DFT results

The (10-10) surface of Ba1 La1 Te2 (#166) (6.7 Å thick film) was studied in r2SCAN meta-GGA, where its density of states within about 0.2 eV of the Fermi level equals 0.761 states/eV per atom.
Within r2SCAN+SOC, Ta4Ir4Al7Pb (C2/m) (far pair) (remark: doubtful: it includes the strain energy of another functional's geometry) is found to have an interaction energy of the pair (negative for attraction) of 0.002 eV.